Computed values

crystal, case, method, remark, result
amorphous indium-zinc oxide (1:5 In:Zn), "O atom (neighbours Zn at 1.99 Å (which has 4 O), Zn at 2.02 Å (4 O), Zn at 2.02 Å (4 O), In at 2.21 Å (5 O); 2.44 Å from the defect) at an O vacancy (charge +2; the missing O was bonded to 2 In and 2 Zn; nearest metals Zn at 2.0 Å, In at 2.4 Å, Zn at 2.6 Å, In at 2.9 Å and Zn at 3.3 Å), broadening = 1 eV, energy calibrated to expt. ZnO peak", r2SCAN with half a core hole, not checked against measurements; a learned potential made the glass, peak cross-section of the O K-edge absorption (1st of 4 peaks) 0.71 Mb; peak cross-section of the O K-edge absorption (2nd of 4 peaks) 0.86 Mb; peak cross-section of the O K-edge absorption (3rd of 4 peaks) 0.94 Mb; peak cross-section of the O K-edge absorption (4th of 4 peaks) 0.52 Mb
pristine (110) facet of Ta, "ordered monolayer of the amine C10H6F17N (R-NH2 → RNH2*, R = 1H,1H,2H,2H-perfluorodecyl), packing density 3.26 molecules/nm², 1 per supercell", r2SCAN+rVV10 on rev-vdW-DF2 geometries, not checked against measurements, "reaction energy per molecule (from the uncoated surface and the gas, negative if favourable) -1.96 eV; work function of the uncoated surface 4.99 eV"